Computed values

PBEsol on HSE06 geometries predicts that the sulfur–iron complex (S$_{N}$–Fe$_{Ga}$) in wurtzite GaN [P6$_3$mc] (+1 charge state, S = 5/2, near-C3v symmetry) has a total spin population on the Fe atoms of 3.74 electrons, a total spin population on the Ga atoms of 0.18 electrons, a total spin population on the N atoms of 0.93 electrons and a total spin population on the S atoms of 0.15 electrons. r2SCAN on HSE06 geometries gives the sulfur–iron complex (S$_{O}$–Fe$_{Ga}$) in beta-Ga$_2$O$_3$ (+2 charge state, total spin 5/2, 3-coordinate O site (average O–Ga distance 1.91 Å) and 6-coordinate Ga site (average Ga–O distance 2.00 Å), approximate point group C1) a total spin population on the Fe atoms of 4.12 electrons, a total spin population on the Ga atoms of 0.04 electrons, a total spin population on the O atoms of 0.77 electrons and a total spin population on the S atoms of 0.07 electrons. DD-PBE0 on HSE06 geometries gives a substitutional iron atom in diamond-cubic Ge [Fd$\bar{3}$m] (at the measured lattice, charge -2, spin 2, about D2d symmetry) a total spin population on the Fe atoms of 3.22 electrons and a total spin population on the Ge atoms of 0.78 electrons. DD-PBE0 on HSE06 geometries predicts that Fe on Hf's site in HfZrO4 [Pc] (polar orthorhombic phase, Hf and Zr in alternate (001) planes, charge +1, spin 5/2, about C1 symmetry) (remark: a lower, rearranged state exists) has a total spin population on the Fe atoms of 3.61 electrons, a total spin population on the Hf atoms of 0.00 electrons, a total spin population on the O atoms of 1.39 electrons and a total spin population on the Zr atoms of 0.01 electrons.